Computed values

Within MACE-MPA-0 (machine-learned potential), PtAl2SnO6 (#146) is found to have a bulk modulus of 161 GPa.
Within GFN1-xTB (tight binding), Al4P3Bi (#121) (in the unit cell of Ga4P3Bi) is found to have a bulk modulus of 47 GPa.
Within PBEsol, ScV2B6 (#191) is found to have a V/N of 8.3 Å³ per atom.
KBrF6 (#166) was studied in LDA, where its bulk modulus equals 33 GPa.
β-BiFeO3 (Pnma) (at 4 GPa) was studied in r2SCAN (remark: not the ground state), where its total magnetic moment per atom equals 1.00 μB/atom. When BiFeO3 (perovskite) is measured, the saturation moment per atom is 0.01 μB (in a saturating field, 5 K, weak ferromagnetism of canted antiferromagnet, epitaxial film, SQUID magnetometry).
Cr2B (I4/mcm) (-1% uniaxial strain along [001]) was studied in SevenNet-0 (machine-learned potential), where its strain energy per atom equals 0.713 meV per atom and its stress along the uniaxial loading direction (positive for tension) equals -2.497 GPa.
Within TM, alpha-GeSe (#62) (+1.5% [010] uniaxial strain) is found to have an electron effective mass m* of 0.26 m_0.
NaAlCr2O8 (#12) was studied in PBEsol (remark: doubtful), where its hole conductivity effective mass (directional harmonic mean) equals 1.937 m_0.
Within PBEsol, CaCrCoC2 (#119) (FM configuration) (remark: doubtful) is found to have a max. atomic spin moment ms of 0.225 μB.
CrSCl (P3m1) was studied in HSE06, where its max. atomic spin moment ms equals 2.851 μB.
Lu6As2Sb3Bi (#12) was studied in r2SCAN, where its DOS near EF (about ±0.4 eV) equals 0.116 states/eV per atom.
Within HSE06, Ca3CdO4 (Pmmm) is found to have a calculated band gap of 3.64 eV.
Ta5Fe (Cmmm) (spins alternating (010) planes) was studied in r2SCAN, where its DOS near EF (about ±0.4 eV) equals 0.986 states/eV per atom, its max. atomic spin moment ms equals 1.757 μB and its E − EFM (reference started ferromagnetic) equals -17.64 meV per Fe atom.
Within HSE06, WO3 (#113) ((110)-plane biaxial strain: +1.5%, cell clamped out of plane) is found to have a calculated lowest direct bandgap of 2.533 eV, a strain energy per atom of 6.034 meV per atom and a direction-averaged in-plane stress σip (positive for tension) of 4.824 GPa. When unstrained WO3 (P21/c) is measured, the smallest direct gap is 3.5 eV (direct optical gap, photoelectrochemical).
MnCo2Pt9 (#123) was studied in optB88-vdW, where its total magnetic moment per atom equals 0.80 μB/atom.
Nb4LiAlC2 (#187) was studied in PET-OMat-S (machine-learned potential), where its V/N equals 15.4 Å³ per atom.